{"formula": "TiNb3CN3", "sg": "No. 221", "case": "S_C, 1 in 4", "xc": "r²SCAN+SOC", "DOS within ~0.4 eV of E_F [states/eV per atom]": 0.406}
{"formula": "ScAg8Zn2", "sg": "C2/m", "xc": "optPBE-vdW", "DOS within ~0.4 eV of E_F [states/eV per atom]": 0.314}